{"formula": "PdAu", "sg": "No. 166", "case": "Pt-on-Au substitution, biaxially strained by +1% in the (0001) plane ({111} in cubic notation), 25% replaced by platinum", "xc": "GGA-PBE", "remark": "doubtful", "density of states N(E) averaged over approximately E_F ± 0.4 eV [states/eV per atom]": 0.945}